Calculated properties

Q: What does one-shot HSE06 on r2SCAN+rVV10 orbitals and geometries give for a free-standing HfO<sub>2</sub> slab (parent phase: polar orthorhombic Pca21, orientation: (011), cation layers: 8) (polar axis c, 1×2 cell, with 1 × (F⁻ added on the positive face and O replaced by F on the negative face) per 74 Å² cell) (remark: not checked against measurements; includes the effect of the field from its faces' net charge; rough, as the bare film leaves this phase)?
A: The per-pair energy of placing charges on the bare film's surfaces by reaction with HF and elimination of H<sub>2</sub>O (negative means energetically favourable) is -0.925 eV.